DFT results

MgZn3O4 in P3m1, -1% biaxial strain in the (0001) plane | LDA | electron effective mass m* 0.20 m_0
Sn2ZrS3Se3 in P3m1 | PBE+D3(BJ) | density ρ 5.149 g/cm^3 | avg. NN distance r_NN 2.636 Å | cell length a 3.731 Å | cell length c 17.70 Å | mean distance d_avg of the 6 nearest atoms from the Sn site 2.650 Å